Simulation summary

[CHGNet 0.3.0+D3(BJ) (machine-learned potential)] tetragonal ordered Ba0.5Sr0.5HfO3 (space group #123), -0.5% uniaxial strain along [001]: volume = 14.3 Å³ per atom